Compound, System, Method, Remark, Result
Si27C18O45H54 model of organosilicate glass (SiCOH) with a methyl-to-silicon ratio of 2:3, "reaction Si-CH3 + H2S → Si-SH + CH4 of one molecule with one Si-CH3 bond, product configuration for scission of one 1.85 Å bond selected as typical, originally with 3 O and 1 C on the attacked Si and 3 H and 1 Si on the outgoing C, whose other bonds lay at 108°, 112° and 113° to it", r2SCAN+rVV10, the glass is a bond-switching model, q_Bader(attacked Si) 3.14 e; Bader charge of the molecule-derived S -0.72 e
"hydrogenated amorphous silicon carbide (a-SiC:H, 42 at.% H, Si40C44H60 cell)", "reaction Si-CH3 + NH3 → Si-NH2 + CH4 of one molecule with one Si-CH3 bond, at one 1.86 Å bond picked for a low product, with the attacked Si bonded to 4 C, and the leaving C to 3 H and 1 Si at angles of 107°, 113° and 114° to the bond, with the molecule beside it, before it reacts", r2SCAN+rVV10, the glass is a bond-switching model, q_Bader(attacked Si) 2.76 e; QTAIM charge of the leaving C atom -0.75 e; Bader charge of the molecule-derived N -1.15 e; partial charge (Bader) on the transferred H 0.38 e
"hydrogenated amorphous silicon carbonitride (a-SiCN:H, 39 at.% H, Si36N22C28H54 cell)", "reaction Si-H + HCl → Si-Cl + H2 of one molecule with one Si-H bond, at one 1.49 Å bond picked as typical, with the attacked Si bonded to 1 H, 2 N and 1 C, and the leaving H to 1 Si, in the product", r2SCAN+rVV10, the glass is a bond-switching model, q_Bader(attacked Si) 2.95 e; Bader charge of the molecule-derived Cl -0.78 e
FSG (SiOF) with 7 at.% F (modeled as Si36F8O68), "reaction Si-O + HCl → Si-Cl + H-O of one molecule with one Si-O bond, single site picked for low TS energy, d(Si–O) = 1.63 Å, attacked Si coordination 4 O, leaving O coordination 2 Si, ∠Si–O–Si = 132°, results for the product", r2SCAN+rVV10, the glass is a bond-switching model, q_Bader(attacked Si) 3.20 e; QTAIM charge of the leaving O atom -1.47 e; Bader charge of the molecule-derived Cl -0.75 e; partial charge (Bader) on the transferred H 0.66 e